| compound | space group | system | functional | remark | result | measured |
|---|---|---|---|---|---|---|
| Cs$_3$K$_3$FeO$_4$ | P6$_3$mc, no. 186 | - | PBE+U | - | net moment 0.0 μB per atom | - |
| Mo$_2$S$_2$SeTe | P3m1, no. 156 | - | PBE+D3(BJ) | - | volume 19 Å³ per atom | - |
| Al4O4TeSe | Cmmm | - | DFT (PBE) | - | theoretical band gap 0.0 eV | - |
| Ni | - | ferromagnetic configuration | DFT (PBEsol) | - | lattice constant a 3.463 Å; density 9.388 g/cm³; mean distance to the nearest neighbour 2.449 Å | Ni (fcc, Fm-3m): a = 3.524 Å (298 K, 99.99% Ni), density = 8.9 g/cm³ (298 K) |
| ordered VS$_{1.5}$Se$_{0.5}$ | - | 2D sheet | HSEsol | - | net moment 0.3 μB per atom | - |
| TiPBr | P-6m2 | - | PBE0 | doubtful: the step to a band edge, which was taken from another method's bands, may not hold here | theoretical smallest direct gap 1.538 eV | - |
| ordered In$_{0.75}$Al$_{0.25}$ | P4/mmm, no. 123 | - | PET-OMAD-S (machine-learned potential) | - | volume 23 Å³ per atom | - |
| AlB$_5$P$_6$ | Amm2, no. 38 | - | rev-vdW-DF2 | - | density 2.179 g/cm³; mean distance to the nearest neighbour 1.890 Å; lattice constant a 7.030 Å; lattice constant b 3.296 Å; lattice constant c 17.56 Å; mean distance from the P site to its first shell of neighbours 1.888 Å | - |
| CuInSnO$_4$ | Pmc2$_1$, no. 26 | pressure: 5 GPa | TPSS | - | theoretical band gap 0.0 eV | - |
| FeCoPtNi | Pmmm, no. 47 | under biaxial strain of +2% in the (001) plane, other dimensions fixed | DFT (PBE) | - | density of states within about 0.2 eV of the Fermi level 0.747 states/eV per atom; spin polarisation near the Fermi level -55.61 %; largest spin moment on one atom 2.952 μB; energy relative to the unstrained cell 13.82 meV/atom; mean in-plane stress, positive in tension 8.322 GPa | - |
| TaVN$_2$ | P$\bar{6}$, no. 174 | +1.5% [0001] uniaxial strain | TPSS | doubtful | density of states within about 0.4 eV of the Fermi level 0.252 states/eV per atom | - |
| Pt | - | - | PBE+SOC | - | density of states within about 0.2 eV of the Fermi level 1.573 states/eV per atom; mean Fermi velocity 4.090 10⁵ m/s | - |
| cubic perovskite CsCdF3 | Pm-3m | -2.4% biaxial strain in the (001) plane | DFT (r2SCAN) | doubtful | hole mass (harmonic mean over directions) 0.946 m_e | - |
| InAl2Sb3 | I-4m2 | - | DFT (LDA) | - | elastic constant C33 76.12 GPa; elastic constant C44 34.56 GPa | - |
| Ge5Si9 | R3m | +1.5% uniaxial strain along [0001] | DFT (PBEsol) | - | hole mass (harmonic mean over directions) 0.143 m_e | - |
| BiVO$_4$ | P4/nbm, no. 125 | under biaxial strain of +1% in the (001) plane | hybrid DFT (HSE06) | - | theoretical band gap 2.4 eV | - |